DFT results

BaAg2Te2 (No. 62) by r2SCAN+rVV10 -> V/N 29.7 Å³ per atom
BC6N (No. 17) by r2SCAN+D4 -> V/N 5.7 Å³ per atom
SrGa2Si (No. 63) by r2SCAN+rVV10 -> V/N 21.5 Å³ per atom
RbMoO3Cl (No. 8) by r2SCAN -> V/N 18.8 Å³ per atom
Li7PS2 (No. 156) by PBE -> V/N 14.9 Å³ per atom
TiRuRhIn (No. 166) by r2SCAN -> V/N 15.4 Å³ per atom
LiMg2Al2B10 (No. 191) by r2SCAN -> V/N 8.9 Å³ per atom
CsGaSBr2 (Pca21) by r2SCAN -> V/N 35.3 Å³ per atom